{"formula": "TlMn(SeO4)2", "sg": "C2/m", "xc": "r2SCAN shifted to the HSE06 gap", "theoretical offset of the absorption onset above the band gap [eV]": 1.18, "direct-transition absorption onset at α = 10 × 10⁴ cm⁻¹ [eV]": 4.40, "α at 589 nm (direct transitions only) [per μm]": 0.00, "ideal solar cell efficiency for a 0.5 μm thick absorber with direct absorption only [%]": 1.0}
{"formula": "NaPtI4", "sg": "C2/m", "xc": "r2SCAN+rVV10 shifted to the HSE06 gap", "theoretical offset of the absorption onset above the band gap [eV]": 0.30, "direct-transition absorption onset at α = 10 × 10⁴ cm⁻¹ [eV]": 1.11, "α at 589 nm (direct transitions only) [per μm]": 8.6, "ideal solar cell efficiency for a 0.5 μm thick absorber with direct absorption only [%]": 17.5}